Computed values

Formula, Space group, System, Functional, Result
Co₂Cu₂In₂BiSb, No. 1, "50% unlike-species pairs, P1 ordering", r2SCAN+rVV10, density of states within about 0.4 eV of the Fermi energy 0.544 states/eV per atom
lead zirconate, No. 99, -, PBEsol, calculated VBM–CBM gap 2.14 eV